DFT results

Within r²SCAN, the recoil ejection of F from the surface of Si(111):H (1 H per top Si) after H → F exchange at 5.2 sites/nm² (F knocked outward at 0° to the surface normal, no atom higher, 1 F-Si bond to the substrate, 1.15 nm² supercell at 0 K) is found to have a pre-recoil F–Si bond distance between the kicked species and the surface of 1.62 Å and a net atomic charge from Bader analysis of the F atom about to be kicked of -0.85 e.